DFT results

Task: estimate the DFT (r2SCAN) result for Pd₁₁Mn (space group Immm) (↑↓↑↓ spin stacking of (110) planes).
Answer: total magnetic moment per atom 0.00 μB per atom

Q: What does revTPSS give for a sheet of AgSb₂BiSe₆ (remark: doubtful)?
A: The E_vac − E_VBM is 5.50 eV.

Q: What does vdW-DF-C09 give for Pb₄Sr₂I₁₁Br (space group Pm)?
A: The theoretical band-gap energy is 2.27 eV.

Task: estimate the OFR2 result for NiSe₂ (space group P6₃/mmc) (remark: doubtful: it includes the strain energy of another functional's geometry).
Answer: E_f -0.16 eV atom⁻¹
Experiment gives NiSe2 (Pa-3) a formation enthalpy of -115.5 kJ/mol, or -0.399 eV/atom (298.15 K, direct reaction calorimetry).

Q: What does hybrid DFT (HSE06) give for Zn₂CdMgS₄ (space group I4̄2m) (+0.75% (001) biaxial strain)?
A: The electron effective mass is 0.21 m₀.

Task: estimate the PBEsol+DMFT result for Cu8FeCo (space group Cmmm).
Answer: theoretical band-gap energy 0.00 eV

Q: What does DFT (PBEsol) give for In₂Cd₂AuRh (space group P4/mmm)?
A: The density of states within about 0.4 eV of the Fermi energy is 0.464 states/eV per atom.

Q: What does AM05 give for Pd₃LuB (space group Pm3̄m)?
A: The theoretical band-gap energy is 0.00 eV.

Task: estimate the hybrid DFT (HSE06) result for Ir₆AgNi (space group P4/mmm).
Answer: elastic constant C13 232.2 GPa, elastic constant C33 421.7 GPa, elastic constant C44 144.2 GPa, maximum local spin moment 1.214 μB, ν (Hill average) 0.318 and aggregate compressional wave velocity VP 4.887 km/s

Q: What does DFT (PBEsol) give for Lu2TiNbO7 (space group Cm)?
A: The E_f is -3.20 eV atom⁻¹.

Q: What does MACE-MPA-0 (machine-learned potential) give for HfZrIr2Co2Pb2 (space group P-4m2)?
A: The wavenumber of the lowest-lying optical phonon at the Brillouin zone centre (negative if imaginary) is 77.49 cm⁻¹.

Q: What does DFT (PBEsol) give for TiVCr2N4 (space group Pmm2) (at 4.5 GPa) (remark: doubtful)?
A: The total magnetic moment per atom is 0.41 μB per atom.

Q: What does PET-OMat-S (machine-learned potential) give for Fe2Pt6CuAg (space group Cm) (remark: without LO-TO splitting)?
A: The highest phonon wavenumber at q = 0 (without LO–TO splitting) is 244 cm⁻¹.

Q: What does hybrid DFT (HSE06) give for Ga₂Al₂Sc₃N₇ (space group R3m)?
A: The V/N is 9.9 A^3/atom.

Task: estimate the DFT (PBEsol) result for MnSrP (space group P4/nmm) (at a pressure of 4.5 GPa).
Answer: dilatation ΔV/V -8.796 %

Task: estimate the rSCAN result for Cu₂SnBaP₂ (space group P3̄m1).
Answer: density of states within about 0.2 eV of the Fermi energy 0.249 states/eV per atom

Task: estimate the r2SCAN+D3(BJ)-ATM result for C₂₂H₃₂O₄ (space group P1̄).
Answer: V/N 8.1 A^3/atom

Q: What does DFT (r2SCAN) give for Al₂Co₃Cu (space group P4/mmm) (remark: doubtful: it relaxed to a cell whose proportions differ from the given one's by over 8%)?
A: The elastic constant C13 is 132.6 GPa, the elastic constant C33 is 191.1 GPa, the elastic constant C44 is 143.9 GPa, the maximum local spin moment is 1.558 μB, the orbital magnetic moment μL of the most magnetic species is 0.040 μB and the ν (Hill average) is 0.255.

Task: estimate the DFT (PBEsol) result for NiFe₂W (space group P4/mmm) (+0.8% (001) biaxial strain).
Answer: total magnetic moment per atom 0.40 μB per atom

Task: estimate the SevenNet-0 (machine-learned potential) result for Ni₅Co₃ (space group Pmm2).
Answer: E_f 0.03 eV atom⁻¹

Q: What does hybrid DFT (HSE06) give for Bi₂PbS₄ (space group R3̄m)?
A: The theoretical band-gap energy is 1.36 eV.

Task: estimate the DFT (r2SCAN) result for TaK₂Br₆ (space group Fm3̄m).
Answer: lattice constant a 10.47 Å, calculated density 4.269 g/cm³, average distance from each atom to its closest neighbor 2.814 Å, shortest Ta–neighbor distance in the first coordination shell 2.560 Å and maximum first-shell bond length around tantalum 2.560 Å

Task: estimate the SCAN result for Mg7Se5Te2 (space group R3m) (+2% uniaxial strain along [11-20]).
Answer: harmonic mean of the directional hole effective masses 0.551 m₀

Task: estimate the PET-OMat-S (machine-learned potential) result for AgCoLa₂ (space group R3m) (remark: without LO-TO splitting).
Answer: highest phonon wavenumber at q = 0 (without LO–TO splitting) 138 cm⁻¹